Formula & Space group & System & Theory & Remark & Result \\
\hline
Al$_{3}$AsP$_{2}$ & #44 & - & GFN1-xTB (tight binding) & - & atomic volume 21.4 Å³ per atom \\
AlW$_{3}$ & #223 & - & r²SCAN & - & electronic DOS in a window of about ±0.2 eV centered on the Fermi energy 0.389 states/eV per atom \\
Al$_{3}$GaO$_{6}$ & #146 & +2% strain applied along the [0001] axis & PBE+D3(BJ) & - & CBM effective mass 0.37 m0 \\
hexagonal BN & - & under +2.25% shear between [11$\bar{2}$0] and [1$\bar{1}$00] & optB88-vdW & doubtful & m$_{h}$* (harmonic average over directions) 1.000 m0 \\
Co$_{6}$NbTi & #123 & - & MACE-MPA-0 (machine-learned potential) & - & incompressibility 206 GPa \\
Al$_{2}$GaInO$_{6}$ & #146 & - & GGA-PBEsol & without LO-TO splitting & top zone-centre optical mode 684 cm⁻¹ \\
Ge$_{2}$O$_{8}$PbSi & #3 & - & SCAN & doubtful: it includes the strain energy of another functional's geometry & formation energy -1.79 eV/atom \\
CdCoSe$_{2}$ & #8 & - & HSE06 & - & computed band gap 2.06 eV \\